First-principles data

A Ga atom (bonded to 4 O; 3.28 Å from the defect) at an O vacancy holding one H (charge -1; as H on metal; the missing O was bonded to 3 In and 1 Ga; nearest metals Ga at 1.5 Å, Zn at 1.9 Å, Ga at 2.2 Å, Zn at 3.2 Å and Ga at 3.3 Å) in InGaZnO4 with an amorphous structure was studied in r²SCAN (remark: such values missed their lab check; a learned potential made the glass; metals trap two of the electrons, and in HSE06 such forms are almost never as stable as charge +1), where its ⁷¹Ga quadrupole coupling constant (C_Q) equals 11.6 MHz and its EFG asymmetry parameter η equals 0.45.
A Ga atom (bonded to 4 O; to 5 O without the defect; 2.61 Å from the defect) at interstitial H (charge -1; as a hydroxyl; nearest metals Ga at 2.5 Å, Ga at 2.6 Å, Ga at 2.6 Å, In at 2.7 Å and Ga at 3.4 Å) in amorphous InGaZnO_x (In/Ga/Zn molar ratio 1/2/1) was studied in r²SCAN (remark: such values missed their lab check; a learned potential made the glass; metals trap two of the electrons, and in HSE06 such forms are almost never as stable as charge +1; includes a lasting rearrangement of the glass), where its ⁷¹Ga quadrupole coupling constant (C_Q) equals 11.1 MHz and its EFG asymmetry parameter η equals 0.54.
A Ga atom (bonded to 4 O; 3.20 Å from the defect) at an O vacancy holding two H (charge 0; as two H on metals; the missing O was bonded to 3 Ga; nearest metals Ga at 1.8 Å, Ga at 1.8 Å, Ga at 2.5 Å, Ga at 3.1 Å and Ga at 3.5 Å) in amorphous Ga2O3 was studied in LAK on r2SCAN geometries (remark: such values missed their lab check; a learned potential made the glass), where its ⁷¹Ga quadrupole coupling constant (C_Q) equals 24.5 MHz.
A Ga atom (bonded to 4 O; 2.70 Å from the defect) at interstitial H (charge -1; as H on metal; nearest metals Ga at 1.7 Å, In at 2.0 Å, Ga at 2.7 Å, In at 3.3 Å and In at 3.3 Å) in amorphous In-Ga oxide (In:Ga = 1:1) was studied in HSE06 on r2SCAN geometries (remark: such values missed their lab check; a learned potential made the glass; usually not the lowest form at this charge; the sign means little, as η is near 1), where its ⁷¹Ga quadrupole coupling constant (C_Q) equals 22.8 MHz.
A Ga atom (bonded to 4 O at 1.78 to 1.89 Å) in amorphous Ga-Zn-O with Ga:Zn = 1:1 (quenched, defect-free, sample ID 1) was studied in r²SCAN (remark: such values missed their lab check; a learned potential made the glass), where its ⁷¹Ga quadrupole coupling constant (C_Q) equals -20.7 MHz and its EFG asymmetry parameter η equals 0.78.
Within r²SCAN, a Ga atom (bonded to 4 O; to 6 O without the defect; 2.07 Å from the defect) at an O vacancy (charge 0; the missing O was bonded to 2 In and 2 Ga; nearest metals In at 2.0 Å, In at 2.0 Å, Ga at 2.1 Å, Ga at 2.5 Å and Ga at 3.1 Å) in amorphous In-Ga-O with In:Ga = 1:5 (remark: such values missed their lab check; a learned potential made the glass) is found to have a ⁷¹Ga quadrupole coupling constant (C_Q) of 29.2 MHz and an EFG asymmetry parameter η of 0.73.
Within HSE06 on r2SCAN geometries, a Ga atom (bonded to 4 O at 1.82 to 1.88 Å) in amorphous In-Ga-Zn oxide (In:Ga:Zn = 1:1:2) (defect-free, quenched sample 3) (remark: such values missed their lab check; a learned potential made the glass) is found to have a ⁷¹Ga quadrupole coupling constant (C_Q) of -9.2 MHz.
Within HSE06 on r2SCAN geometries, a Ga atom (bonded to 4 O; 3.84 Å from the defect) at an O vacancy holding one H (charge +1; as H on metal; the missing O was bonded to 3 In and 1 Zn; nearest metals In at 2.0 Å, In at 2.2 Å, Zn at 2.3 Å, In at 2.4 Å and Zn at 3.2 Å) in amorphous InGaZnO_x (In/Ga/Zn molar ratio 4/1/1) (remark: such values missed their lab check; a learned potential made the glass) is found to have a ⁷¹Ga quadrupole coupling constant (C_Q) of -25.1 MHz.